* Ga2Cu2SeS3 in #5: r²SCAN shifted to the HSE06 gap n(589 nm) nearly ⊥ bc 2.93, n(589 nm) at 7° from c 2.97, refractive index along the b axis at 589 nm 3.00
* SrCuVO5H in #19: r²SCAN shifted to the HSE06 gap real part of the refractive index for E ∥ a at 589 nm 1.98, refractive index along the b axis at 589 nm 1.92, refractive index at 589 nm for light polarized along c 1.92
* NbCuO3 in #12: r²SCAN shifted to the HSE06 gap refractive index along the b axis at 589 nm 2.46, principal refractive index at 589 nm (40° from a) 2.56, n(589 nm) at 39° from c 2.76
* Nb6SI9 in #2: r²SCAN+rVV10 shifted to the HSE06 gap n(589 nm) at 60° from c 2.41, n(589 nm) at 30° from c 2.61, principal refractive index at 589 nm (26° from a) 2.86
* BiBrCl2 in #8: r²SCAN+rVV10 shifted to the HSE06 gap n(589 nm) at 39° from c 2.17, refractive index along the b axis at 589 nm 2.23, principal refractive index at 589 nm (18° from a) 2.27
* C14H12O4 in #2: r²SCAN+rVV10 shifted to the HSE06 gap index of refraction at 34° to the b-axis for a wavelength of 589 nm 1.62, principal refractive index at 589 nm (10° from a) 1.85, n(589 nm) at 37° from c 2.20
* Ge3SeS2 in P21/m: r²SCAN+rVV10 shifted to the HSE06 gap n(589 nm) at 12° from c 3.90, refractive index along the b axis at 589 nm 4.35, principal refractive index at 589 nm (21° from a) 4.75
* orthorhombic perovskite silver niobate in #57: r²SCAN shifted to the HSE06 gap real part of the refractive index for E ∥ a at 589 nm 2.48, refractive index along the b axis at 589 nm 2.40, refractive index at 589 nm for light polarized along c 2.50